{"formula": "unsupported 5-cation-layer Hf₀.₅Zr₀.₅O₂ (101) slab cleaved from the tetragonal P42/nmc phase", "case": "3 H₂O adsorbed on each side of the slab per 45 Å² cell, Hf and Zr on alternating planes, indexed to a 3.6 × 3.6 × 5.2 Å bulk cell", "xc": "one-shot HSE06 on r2SCAN+rVV10 orbitals and geometries", "remark": "not checked against measurements; it may have no barrier to the lower form; sensitive to the arrangement of H; only metastable; the k-mesh can miss a band edge", "electron affinity (from the bulk band edge, face with the lower vacuum level) [eV]": 1.11}
{"formula": "unsupported 6-cation-layer HfO₂ (001) slab cleaved from the tetragonal P42/nmc phase", "case": "hkl in the 3.6 × 3.6 × 5.2 Å cell setting, 1 NH₃/25 Å² adsorbed on each face", "xc": "r2SCAN+rVV10", "remark": "not checked against measurements; the lowest empty level may be a vacuum state; the film left that phase as it relaxed, and what it became depends on the search; sensitive to the arrangement of H; the k-mesh can miss a band edge", "electron affinity (mean of both faces) [eV]": 0.54, "calculated band gap (counting any surface states) [eV]": 4.76}
{"formula": "brookite TiO₂(001) (Pbca, free-standing slab, 6 cation layers)", "case": "Miller indices based on a 9.2 × 5.4 × 5.1 Å unit cell, replacement of 3 O with 2 N, 1 such per 50 Å² cell on each surface", "xc": "one-shot HSE06 on r2SCAN+rVV10 orbitals and geometries", "remark": "not checked against measurements; one-shot gaps come out too wide in this compound; the k-mesh can miss a band edge", "electron affinity (from the bulk band edge, mean of both faces) [eV]": 3.85}